Computed values

r2SCAN+rVV10 predicts that the (001) facet of Y4InS2 (Cmcm, #63) (top layer YIn, then Y) has an E_vac − EF of 3.48 eV.
r²SCAN gives the (101) facet of γ-CuTi-type ZrAg (top layer Zr, then Ag) an E_vac − EF of 3.28 eV.
r²SCAN predicts that the (100) facet of Pt5ZnAs (P4/mmm, #123) (top layer half a layer of Pt2Zn, then Pt3As) has an E_vac − EF of 5.00 eV.
r²SCAN predicts that the (20-1) surface of Sr2Mg3Cu2 (C2/m) (ending in half a plane of Sr over Mg) has an E_vac − EF of 2.45 eV.